* hexagonal elemental ruthenium (Ru) (space group No. 194), Cu impurity on the (0001) surface, Cu replacing one surface-layer Ru atom every 8.1 Å along the foot of the close-packed, square-faceted A step, on unreconstructed vicinal (01-19) with alternating A and B steps an average of 10.5 Å apart: DFT (PBEsol) vertical distance above the unrelaxed step edge -2.06 Å, Δx from the unrelaxed step edge (+x towards the lower terrace) 1.59 Å, shortest Cu-Ru interatomic distance 2.64 Å
* cubic copper (Cu) (space group No. 225), atomic sulfur adsorbed on the (100) surface, unreconstructed vicinal (9 -1 1) surface, steps along [011], terrace width 11.4 Å, one S per 7.6 Å of step length, S at a step site, bound to 2 step-edge and 1 step-foot Cu atoms: DFT (PBEsol) vertical distance above the unrelaxed step edge 0.44 Å, Δx from the unrelaxed step edge (+x towards the lower terrace) 1.67 Å, shortest S-Cu interatomic distance 2.20 Å